When tetragonal Al<sub>2</sub>Ir<sub>2</sub>Mn<sub>2</sub>TaTi in P-4m2, tetragonal is calculated with r²SCAN, the density of states at the Fermi energy including spin-orbit interaction is 0.06 per eV per atom and the SOC-corrected cohesive energy is 5.48 eV atom⁻¹.
We ran r2SCAN+rVV10 on Zr2BiTe in P21/c and found that its main component V<sub>zz</sub> of the EFG tensor at Bi is 22.3 ×10²¹ V/m², its bismuth electric field gradient (EFG) asymmetry parameter is 0.86, its absolute value of eQV_zz/h at the bismuth nucleus is 228 MHz, its highest-frequency Bi NQR line is 35.6 MHz, its main component V<sub>zz</sub> of the EFG tensor at Te is 5.05 ×10²¹ V/m² and its tellurium electric field gradient (EFG) asymmetry parameter is 0.47.
We ran r²SCAN on Sc12PdIn3 in P4/mmm and found that its indium 5p occupation number per atom is 2.9 and its barycentre of the filled part of the In 5p band referenced to the Fermi energy is -1.86 eV.
When tetragonal Ni<sub>2</sub>MnTa in P4/mmm, tetragonal is calculated with r²SCAN, the density of states at the Fermi energy including spin-orbit interaction is 0.41 per eV per atom and the SOC-corrected cohesive energy is 5.16 eV atom⁻¹.
When tetragonal Zn<sub>3</sub>AuSc<sub>4</sub> in P4/mmm, tetragonal is calculated with r²SCAN (remark: metallic, and in good metals electrons carry most of the heat), the B/G ratio is 1.84, the longitudinal sound velocity is 4.92 km s⁻¹, the transverse sound velocity is 2.76 km s⁻¹, the v<sub>m</sub> is 3.07 km s⁻¹, the Debye temperature θ<sub>D</sub> is 345 K and the amorphous limit of the lattice thermal conductivity is 0.82 W/m·K.
When cubic SnCs<sub>4</sub>Ge<sub>3</sub>Cl<sub>12</sub> in Im-3m, cubic is calculated with r2SCAN+rVV10, the DOS-weighted average of E − E<sub>VBM</sub> over occupied Ge 4s states is -7.48 eV, the germanium 4p occupation number per atom is 1.6, the chlorine 3p occupation number per atom is 5.5 and the DOS-weighted average of E − E<sub>VBM</sub> over occupied Cl 3p states is -4.25 eV.
When tetragonal Pt<sub>3</sub>VY<sub>2</sub>Si<sub>4</sub> in P-4m2, tetragonal is calculated with r²SCAN, the shortest Pt–Si bond length is 2.42 Å, the shortest V–Si bond length is 2.49 Å and the shortest Y–Si bond length is 3.14 Å.
We ran r2SCAN+rVV10 on La2GeP in Cmcm and found that its stiffness coefficient c<sub>44</sub> is 25.6 GPa, its stiffness coefficient c<sub>55</sub> is 76.6 GPa and its stiffness coefficient c<sub>66</sub> is 34.2 GPa.